Ga1 N1, $\mathrm{Pt_{Ga}}$, charge +1, spin 1, about Cs symmetry, nucleus: Ga with 4 N at 1.93 to 1.96 Å, 3.22 Å from the atom with the most spin by DD-PBE0 on HSE06 geometries (remark: the ground state is unsure; the isotropic part lacks core polarization) => isotropic hf interaction constant a of ⁶⁹Ga -17.8 MHz, axial hyperfine coupling constant b of ⁶⁹Ga (with A∥ = a + 2b) 0.67 MHz